## amorphous InGaZnO4 of low density (5.24 g/cm³), O atom (bonded to 3 In; to 4 In without the defect; 3.60 Å from the defect) at an O vacancy (charge 0; the missing O was bonded to 3 In and 1 Zn; nearest metals In at 1.5 Å, In at 2.0 Å, Zn at 2.8 Å, In at 2.8 Å and In at 3.3 Å)
r2SCAN results
remark: such values missed their lab check; a learned potential made the glass; the sign means little, as η is near 1
¹⁷O quadrupolar coupling constant C_Q: -2.93 MHz
ηQ: 0.95